- zinc-blende GaAs in F-43m, interstitial Li, charge +1, no free-carrier scattering, 1e20 defects/cm³: PBEsol (partly with r2SCAN force constants) + T-matrix and Boltzmann transport (remark: the same calculation in r2SCAN missed its lab check on dopants that give free carriers; the defect's scattering is probably a little low) average defect scattering rate of 0.5 THz phonons from the force-constant difference alone 0.0032 ns⁻¹, average defect scattering rate of 1 THz phonons from the force-constant difference alone 0.085 ns⁻¹, average defect scattering rate of 1.5 THz phonons from the force-constant difference alone 1.2 ns⁻¹, average defect scattering rate of 2 THz phonons from the force-constant difference alone 13 ns⁻¹, average defect scattering rate of 3 THz phonons from the force-constant difference alone 40 ns⁻¹, average defect scattering rate of 4 THz phonons from the force-constant difference alone 7.8 ns⁻¹
- monoclinic gallium oxide, P-for-Ga substitution (PGa), Ga tetrahedral site, q = +2, defect density 1e20 cm⁻³, without phonon–carrier scattering: HSE06 (partly with r2SCAN force constants) + T-matrix and Boltzmann transport (remark: the same calculation in r2SCAN missed its lab check on dopants that give free carriers; the defect's scattering is probably a little low; the longest shear waves are probably too slow) average defect scattering rate of 1 THz phonons from the force-constant difference alone 0.60 ns⁻¹